Simulation summary

We ran DFT (r2SCAN) on ZrNi4Be intermetallic (#191) and found that its net magnetization is 0.0 Bohr magnetons per atom.